crystal, symmetry, case, functional, remark, result
tetragonal TiW, No. 131, -, r²SCAN-L, -, electronic density of states near the Fermi level (within about 0.4 eV) 1.328 states/eV per atom
orthorhombic Hf3Co6B3Si2Ge, No. 42, ε_biax = -1.5% in the (001) plane, HSE06, -, electronic density of states near the Fermi level (within about 0.4 eV) 0.264 states/eV per atom; strain energy 7.180 meV/atom; mean in-plane stress (negative in compression) -6.661 GPa
C10H6Br2AuI4N2, P-1, -, r²SCAN+D3(BJ), "doubtful: the average over energy may be far from the value at the Fermi level itself, and can even change the other way", electronic density of states near the Fermi level (within about 0.4 eV) 0.112 states/eV per atom
VW3O8, Immm, -, PBEsol, -, electronic density of states near the Fermi level (within about 0.4 eV) 0.390 states/eV per atom; near-E_F spin polarization 0.96 %; largest on-site spin moment 0.871 μB